Simulation summary

## strontium zirconium oxide (Sr2ZrO4) [Pbam], vacant Sr site (Va_Sr), growth conditions most conducive to defect formation
r2SCAN with HSE06 band edges results
formation energy with Fermi level in mid gap: 0.74 eV